Compound; Space group; Case; Theory; DOS within ~0.2 eV of EF [states/eV per atom]; Largest single-site spin moment (m_max) [Bohr magnetons]
Cu1 Mn2 S4 Sn1; I-42m; in the Mn2AgSnS4 lattice; r2SCAN meta-GGA; 0.461; 4.194
WCo3; Pm-3n; spins alternating (111) planes; HSE06 hybrid DFT; 0.185; 1.691